Calculated properties

At the DFT-PBE level, a slab cut parallel to the (110) plane of CaTe (approximately 9 Å thick, with Mg on the outermost Ca sites) shows an ionization potential (IP) of 5.1 eV. At the PET-MAD-S 1.6 (machine-learned potential) level, HfN₃TiZr [Imm2, no. 44] shows a bulk modulus K of 224 GPa. At the MS2 level, a neutral O interstitial in MoSi2-type FeAl2 [I4/mmm] (27-atom cell) shows a computed E_LUMO − E_HOMO of 0.000 eV. According to PW91, MoNbSi₆W (100) [Fmm2, no. 42] (9.1 Å slab) has a work function Φ of 4.0 eV. According to DFT-r2SCAN, Cs2BrCl [P4/mmm] has a directionally averaged hole effective mass (harmonic mean) of 1.172 m0, a highest Γ-point phonon frequency of the simulation cell of 99.91 cm^-1 and an enthalpy of mixing ΔH_mix from the Pm-3m end members CsCl and CsBr of 8.251 meV/atom. At the HSE06@PBE level, a nanosheet of GaSe shows an ionization potential (IP) of 6.3 eV. According to DFT-r2SCAN, TiMoN2 [P3m1] has a density of states within about 0.4 eV of the Fermi energy of 0.492 states/eV per atom. At the PBE+D3(BJ) level, a mercury-on-indium substitution (Hg_In) (next to 3 As and 1 P) in As₃Ga₂In₂P [R3m, no. 160] (1 of 8 replaced) (remark: doubtful) shows a total magnetic moment per cell of 0.316 μ_B and a maximum local spin moment of 0.038 μ_B. At the vdW-DF-cx level, O₅PTa (100) [P4/nmm, no. 129] (9.7 Å slab) shows a computed electronic band gap of 2.5 eV. At the r2SCAN+rVV10 level, an antimony-on-tantalum substitution (Sb_Ta) in MoS₄Ta [P-6m2, no. 187] (doped with 14.3% antimony) shows a density of states within about 0.4 eV of the Fermi energy of 0.186 states/eV per atom. At the DFT-PBEsol level, CaGaN (100) [P4/nmm, no. 129] (8.8 Å slab) shows a surface energy per unit area of 1.2 J/m^2. According to DFT (LDA), a nanosheet of In₂SeTe [P3m1, no. 156] (number of layers: 3) has a cleavage energy E_cl of 0.2 J/m^2.